DFT results

1. orthorhombic Mo$_{3}$V [Immm, no. 71]: LDA computed VBM–CBM gap 0.00 eV
2. tetragonal As$_{2}$GaPd$_{7}$ [I4/mmm, no. 139]: HSE06 computed VBM–CBM gap 0.00 eV